According to HSE06 on r2SCAN geometries, a Ga atom (bonded to 4 O at 1.82 to 1.88 Å) in amorphous indium-gallium oxide (1:5 In:Ga) (sample 2, generated by quenching, no defect introduced) (remark: such values missed their lab check; a learned potential made the glass) has a ⁷¹Ga C_Q of -13.8 MHz. At the r2SCAN level, a Ga atom (bonded to 4 O; 3.05 Å from the defect) at interstitial H (charge -1; as a hydroxyl; nearest metals Ga at 2.5 Å, Ga at 2.6 Å, Ga at 2.6 Å, Ga at 2.7 Å and Ga at 3.0 Å) in amorphous form of Ga<sub>2</sub>O<sub>3</sub> (remark: such values missed their lab check; a learned potential made the glass; metals trap two of the electrons, and in HSE06 such forms are almost never as stable as charge +1) shows a ⁷¹Ga C_Q of -16.9 MHz and a quadrupolar asymmetry of 0.22. According to LAK on r2SCAN geometries, a Ga atom (bonded to 4 O; 3.02 Å from the defect) at an O vacancy holding one H (charge -1; as H on metal; the missing O was bonded to 2 In and 1 Ga; nearest metals Ga at 1.5 Å, In at 2.0 Å, In at 2.4 Å, Ga at 3.0 Å and Ga at 3.4 Å) in amorphous indium-gallium oxide (1:2 In:Ga) (remark: such values missed their lab check; a learned potential made the glass; metals trap two of the electrons, and in HSE06 such forms are almost never as stable as charge +1) has a ⁷¹Ga C_Q of -14.3 MHz. According to LAK on r2SCAN geometries, a Ga atom (bonded to 5 O; 3.74 Å from the defect) at an O vacancy holding one H (charge -1; as H on metal; the missing O was bonded to 3 In and 1 Ga; nearest metals Ga at 1.7 Å, In at 1.8 Å, In at 2.5 Å, Ga at 3.6 Å and Ga at 3.7 Å) in amorphous indium-gallium oxide (1:1 In:Ga) (remark: such values missed their lab check; a learned potential made the glass; metals trap two of the electrons, and in HSE06 such forms are almost never as stable as charge +1) has a ⁷¹Ga C_Q of 12.7 MHz. At the LAK on r2SCAN geometries level, a Ga atom (neighbours O at 1.83, 1.92, 1.92 and 2.06 Å; H at 1.71 Å; nearest metal Zn at 2.89 Å; 1.71 Å from the defect) at interstitial H (charge -1; as H on metal; nearest metals Ga at 1.7 Å, In at 2.0 Å, In at 2.4 Å, In at 3.2 Å and Ga at 3.4 Å) in amorphous InGaZnO4 of low density (4.75 g/cm³) (remark: such values missed their lab check; a learned potential made the glass; usually not the lowest form at this charge) shows a ⁷¹Ga C_Q of 15.7 MHz and a quadrupolar asymmetry of 0.81. At the HSE06 on r2SCAN geometries level, a Ga atom (bonded to 4 O; 2.88 Å from the defect) at an O vacancy holding one H (charge +1; as H on metal; the missing O was bonded to 1 In, 1 Ga and 2 Zn; nearest metals Zn at 1.9 Å, In at 2.0 Å, Ga at 2.9 Å, Zn at 3.5 Å and Zn at 3.6 Å) in non-crystalline In–Ga–Zn oxide with [In]:[Ga]:[Zn] = 5:1:6 (remark: such values missed their lab check; a learned potential made the glass; includes a lasting rearrangement of the glass) shows a ⁷¹Ga C_Q of 23.4 MHz. At the r2SCAN level, a Ga atom (bonded to 4 O; 3.93 Å from the defect) at an O vacancy (charge +2; the missing O was bonded to 2 In and 1 Ga; nearest metals Ga at 2.4 Å, In at 2.6 Å, Ga at 3.2 Å, In at 3.3 Å and Zn at 3.4 Å) in amorphous In-Ga-Zn oxide (In:Ga:Zn = 3:1:2) (remark: such values missed their lab check; a learned potential made the glass) shows a ⁷¹Ga C_Q of 16.6 MHz and a quadrupolar asymmetry of 0.50. At the r2SCAN level, a Ga atom (bonded to 4 O at 1.82 to 1.88 Å) (the lower in coupling of 2 such) in amorphous gallium-zinc oxide (5:1 Ga:Zn) (sample 1, generated by quenching, no defect introduced) (remark: such values missed their lab check; a learned potential made the glass) shows a ⁷¹Ga C_Q of 11.4 MHz and a quadrupolar asymmetry of 0.67. At the LAK on r2SCAN geometries level, a Ga atom (bonded to 5 O; 2.86 Å from the defect) at interstitial H (charge -1; as H on metal; nearest metals Zn at 1.6 Å, Ga at 2.2 Å, Zn at 2.7 Å, Ga at 2.9 Å and In at 3.0 Å) in amorphous In-Ga-Zn oxide (In:Ga:Zn = 1:3:2) (remark: such values missed their lab check; a learned potential made the glass; usually not the lowest form at this charge) shows a ⁷¹Ga C_Q of -12.0 MHz. At the r2SCAN level, a Ga atom (bonded to 6 O at 1.92 to 2.33 Å) in non-crystalline In–Ga–Zn oxide with [In]:[Ga]:[Zn] = 1:2:1 (sample 1, generated by quenching, no defect introduced) (remark: such values missed their lab check; a learned potential made the glass) shows a ⁷¹Ga C_Q of 20.1 MHz and a quadrupolar asymmetry of 0.57. According to LAK on r2SCAN geometries, a Ga atom (bonded to 4 O; 2.83 Å from the defect) at an O vacancy (charge +2; the missing O was bonded to 3 Ga; nearest metals Ga at 2.4 Å, Ga at 2.5 Å, Ga at 2.6 Å, Ga at 2.8 Å and Zn at 3.0 Å) in amorphous Ga-Zn oxide (Ga:Zn = 2:1) (remark: such values missed their lab check; a learned potential made the glass; includes a lasting rearrangement of the glass) has a ⁷¹Ga C_Q of 20.6 MHz. According to HSE06 on r2SCAN geometries, a Ga atom (bonded to 5 O; to 4 O without the defect; 3.45 Å from the defect) at interstitial H (charge -1; as a hydroxyl; nearest metals Zn at 2.5 Å, Zn at 2.6 Å, In at 2.7 Å, In at 2.9 Å and Zn at 2.9 Å) in non-crystalline In–Ga–Zn oxide with [In]:[Ga]:[Zn] = 2:1:3 (remark: such values missed their lab check; a learned potential made the glass; it may ionize in a larger cell; metals trap two of the electrons, and in HSE06 such forms are almost never as stable as charge +1) has a ⁷¹Ga C_Q of -19.6 MHz.